First-principles data

Calculations on the reaction Ru(tmm)(CO)3 → Ru(tmm)(CO)2* + CO* (Ru(tmm)(CO)3 = tricarbonyl(trimethylenemethane)ruthenium) at a full inhibitor layer of HCOOH (bound by HCOOH → CHO2* + ½ H2; 6.7 per nm²), less one molecule per cell, on clean Cu(111) (surface cell area 1.48 nm²) with rev-vdW-DF2//r²SCAN+rVV10 (remark: not checked against measurements; from a constrained structure, not a true saddle; the inhibitors move aside, over an unknown barrier; the top may be a constrained point on the way into the layer) yield a transition-state energy (relative to the separated reactants) of 0.85 eV, an activation barrier (from the adsorbed state) of 1.49 eV and a shift of the transition-state energy by the inhibitor (inhibited less uninhibited surface, each at its best site) of 0.90 eV.
With r²SCAN+rVV10, we obtain for the reaction [C3H3N2]* + HfCl4 → Cl* + [C3H3N2]HfCl3* at a full inhibitor layer of imidazole (bound by imidazole → C3H3N2* + ½ H2; 4.4 per nm²) on clean Ru(0001) (surface cell area 1.57 nm²) (remark: not checked against measurements; from a constrained structure, not a true saddle; the top may be a constrained point on the way into the layer) a transition-state energy (relative to the separated reactants) of -0.20 eV.
Calculations on the reaction O-H* + Ru(EtCp)(dmpd) → O-Ru(EtCp)* + Hdmpd (Ru(EtCp)(dmpd) = (2,4-dimethylpentadienyl)(ethylcyclopentadienyl)ruthenium) on amorphous MoO3, OH coverage 4.1 nm⁻² (native MoOx model) (surface cell area 1.46 nm²) with HSE06-D3(BJ)//r²SCAN+rVV10 (remark: r2SCAN+rVV10 missed its lab check on barriers; from a constrained structure, not a true saddle; one patch of a glass that a learned potential made) yield a transition-state energy (relative to the separated reactants) of -0.06 eV.
Calculations on the reaction O-H* + HfCl4 → O-HfCl3* + HCl at a full inhibitor layer of aniline (bound by aniline + OH* → C6H6N* + H2O; 4.6 per nm²), less one molecule per cell, on OH-terminated monoclinic HfO2(-111) (2.3 terminal and 2.3 bridging OH nm⁻²) (surface cell area 1.31 nm²) with ωB97M-V//r²SCAN+rVV10 (remark: not checked against measurements) yield a transition-state energy (relative to the separated reactants) of -0.03 eV, an activation barrier (from the adsorbed state) of 0.73 eV, a shift of the transition-state energy by the inhibitor (inhibited less uninhibited surface, each at its best site) of 2.57 eV, a reaction energy (from the separated reactants to the adsorbed products) of -0.12 eV and a reaction energy (from the separated reactants to the separated products) of -0.64 eV.
With rev-vdW-DF2//r²SCAN+rVV10, we obtain for the reaction MoO2Cl2 → MoO2Cl2* (between the inhibitors) at a full inhibitor layer of octylphosphonic acid (bound by OctPO3H2 → PC8H18O3* + ½ H2; 5.9 per nm²), less one molecule per cell, on clean Mo(110) (surface cell area 1.54 nm²) (remark: not checked against measurements; the reference layer relaxed to a lower form; the top may be a constrained point on the way into the layer) a transition-state energy (relative to the separated reactants) of 0.68 eV and an activation barrier (from the adsorbed state) of 1.44 eV.
Calculations on the reaction [C2H5O]* + Ru(tmm)(CO)3 → [C2H5O]Ru(tmm)(CO)2* + CO (Ru(tmm)(CO)3 = tricarbonyl(trimethylenemethane)ruthenium) at a full inhibitor layer of ethanol (bound by EtOH + OH* → C2H5O* + H2O; 5.7 per nm²), less one molecule per cell, on w-CoO(0001) with a bridging OH density of 5.7 × 10¹⁴ cm⁻² (Co native oxide model) (surface cell area 1.40 nm²) with r²SCAN+rVV10 (remark: not checked against measurements; from a constrained structure, not a true saddle; other bonds change too) yield a transition-state energy (relative to the separated reactants) of 2.63 eV and an activation barrier (from the adsorbed state) of 3.04 eV.
Calculations on the reaction HfCl4 → HfCl3* + Cl* at a full inhibitor layer of butanethiol (bound by BuSH → C4H9S* + ½ H2; 5.7 per nm²), less one molecule per cell, on clean Ir(111) (surface cell area 1.59 nm²) with optB88-vdW//r²SCAN+rVV10 (remark: not checked against measurements) yield a transition-state energy (relative to the separated reactants) of 0.49 eV, an activation barrier (from the adsorbed state) of 1.31 eV, a shift of the transition-state energy by the inhibitor (inhibited less uninhibited surface, each at its best site) of 1.78 eV and a reaction energy (from the separated reactants to the adsorbed products) of -0.40 eV.
With optB88-vdW//r²SCAN+rVV10, we obtain for the reaction [C6H5S]* + HfCl4 → Cl* + [C6H5S]HfCl3* at a full inhibitor layer of benzenethiol (bound by PhSH → C6H5S* + ½ H2; 2.0 per nm²), less one molecule per cell, on bare W(110) (1.48 nm² cell) (remark: not checked against measurements; a higher saddle may lie on the way) a transition-state energy (relative to the separated reactants) of -2.06 eV and an activation barrier (from the adsorbed state) of 0.77 eV.
With HSE06-D3(BJ)//r²SCAN+rVV10, we obtain for the reaction O-[C5H10F3Si]* + MoCl5 → O-MoCl4* + [C5H10F3Si]Cl at a full inhibitor layer of (dimethylamino)dimethyl(3,3,3-trifluoropropyl)silane (bound by SiMe2(C2H4CF3)(NMe2) + H* → SiC5H10F3* + C2H7N; 2.1 per nm²), less one molecule per cell, on amorphous SiO2 with 4.1 OH per 100 Å² of surface (surface cell area 1.45 nm²) (remark: not checked against measurements; one patch of a glass that a learned potential made; the slab has a lower form) a transition-state energy (relative to the separated reactants) of 1.46 eV, an activation barrier (from the adsorbed state) of 2.42 eV, a reaction energy (from the separated reactants to the adsorbed products) of 0.23 eV and a reaction energy (from the separated reactants to the separated products) of -0.12 eV.
Calculations on the reaction [C2H4S2]H* + Ru(EtCp)2 → [C2H4S2]Ru(EtCp)* + EtCpH (Ru(EtCp)2 = bis(ethylcyclopentadienyl)ruthenium) at a full inhibitor layer of 1,2-ethanedithiol (bound by ethanedithiol → C2H5S2* + ½ H2; 3.4 per nm²) on TiN (100), bare (surface cell area 1.78 nm²) with rev-vdW-DF2//r²SCAN+rVV10 (remark: not checked against measurements; an unconfirmed saddle; other bonds change too; the reference layer relaxed to a lower form) yield a transition-state energy (relative to the separated reactants) of 1.73 eV and an activation barrier (from the adsorbed state) of 2.52 eV.
With rev-vdW-DF2//r²SCAN+rVV10, we obtain for the reaction O-H* + MoCl5 → O-MoCl4* + HCl at a full inhibitor layer of (dimethylamino)trimethylsilane (bound by SiMe3(NMe2) + H* → SiC3H9* + C2H7N; 3.4 per nm²), less one molecule per cell, on OH/H-terminated Si(100)-(2×1) (one of each per dimer, all OH on the same side of the dimer row) (surface cell area 1.18 nm²) (remark: not checked against measurements; its electronic state is in doubt) a transition-state energy (relative to the separated reactants) of 0.37 eV and a shift of the transition-state energy by the inhibitor (inhibited less uninhibited surface, each at its best site) of 1.20 eV.
Calculations on the reaction Ru(EtCp)(dmpd) → C14H19Ru* + H* (by C-H scission; Ru(EtCp)(dmpd) = (2,4-dimethylpentadienyl)(ethylcyclopentadienyl)ruthenium) on bare TiSi2(001) in the C54 phase (surface cell area 1.57 nm²) with RPBE//r²SCAN+rVV10 (remark: r2SCAN+rVV10 missed its lab check on barriers; a higher saddle may lie on the way; the slab has a lower form) yield a transition-state energy (relative to the separated reactants) of 0.49 eV.
With optB88-vdW//r²SCAN+rVV10, we obtain for the reaction [C6H5O]* + HfCl4 → Cl* + [C6H5O]HfCl3 at a full inhibitor layer of phenol (bound by phenol → C6H5O* + H*; 1.7 per nm²), less one molecule per cell, on amorphous Si3N4 with surface densities of 4.3 NH2 and 4.3 NH per nm² (surface cell area 1.16 nm²) (remark: not checked against measurements; an unconfirmed saddle; its edge-sharing tetrahedra may be unusually reactive; one patch of a glass that a learned potential made; the slab has a lower form) a transition-state energy (relative to the separated reactants) of 0.14 eV and an activation barrier (from the adsorbed state) of 2.14 eV.
With ωB97M-V//r²SCAN+rVV10, we obtain for the reaction O-H* + ZnEt2 → O-ZnEt* + C2H6 (ZnEt2 = diethylzinc) at a full inhibitor layer of (dimethylamino)trimethylsilane (bound by SiMe3(NMe2) + H* → SiC3H9* + C2H7N; 2.7 per nm²), less one molecule per cell, on amorphous Al2O3 with 7.2 OH per 100 Å² of surface (surface cell area 1.11 nm²) (remark: not checked against measurements; one patch of a glass that a learned potential made; the slab has a lower form) a transition-state energy (relative to the separated reactants) of -0.68 eV, an activation barrier (from the adsorbed state) of 0.60 eV, a shift of the transition-state energy by the inhibitor (inhibited less uninhibited surface, each at its best site) of -0.12 eV, a reaction energy (from the separated reactants to the adsorbed products) of -2.63 eV and a reaction energy (from the separated reactants to the separated products) of -2.18 eV.